Calculated properties

Formula; System; Method; Remark; Change in the ideal tensile strength from the perfect crystal's (that being pulled the same way in its smallest cell) [%]
Σ5 (210)[001] symmetric tilt grain boundary in fcc Cu; pulled along its normal at 0 K with the lateral lattice held, 30-site bicrystal 3.6 Å across at its narrowest with boundaries 12 Å apart; r2SCAN; not checked against measurements; -15.5
the Σ3 (111)[1-10] symmetric tilt grain boundary in fcc Rh; pulled along its normal at 0 K with the lateral lattice held, 12-site bicrystal 2.7 Å across at its narrowest with boundaries 13 Å apart; r2SCAN; "not checked against measurements; the perfect crystal has a lower magnetic state at its highest stress; too small to tell from the scatter between runs"; -6.2
Σ9 (114)[1-10] symmetric tilt grain boundary in bcc Mo; pulled along its normal at 0 K with the lateral lattice held, 36-site bicrystal 4.5 Å across at its narrowest with boundaries 14 Å apart; RPBE; not checked against measurements; -33.5